Calculated properties

Task: estimate the GGA-PBEsol result for the (001) surface of strontium mononitride (SrN) (No. 12) (slab thickness = 13.3 Å).
Answer: surface energy per unit area 0.6 J/m^2